| Compound | System | Method | Remark | Result |
|---|---|---|---|---|
| single Bi adatom at a close-packed step of Au(100) | - | transition-state theory on PBEsol with r2SCAN+rVV10's prefactor | the same calculation in r2SCAN+rVV10 missed its lab check on barriers; the prefactor is assumed, and may be tenfold off | per-path rate constant for interlayer exchange down the step at 25 °C 0.0032 s⁻¹; per-path rate constant for interlayer exchange down the step at 100 °C 2.9 s⁻¹; per-path rate constant for interlayer exchange down the step at 250 °C 6700 s⁻¹; per-path rate constant for interlayer exchange down the step at 400 °C 490000 s⁻¹ |
| monoclinic hafnium oxide | Taᵢ, charge +3, atom: Hf with 7 O at 2.03 to 2.33 Å and 1 Ta at 2.52 Å, 2.5 Å from the defect | r2SCAN ΔSCF | such values missed their lab check, which had only other elements; the ground state's spin is unsure; the frozen core may make Hf's shifts 10 to 20% too large | initial-state contribution to the Hf 4f core-level shift relative to the perfect crystal -0.27 eV |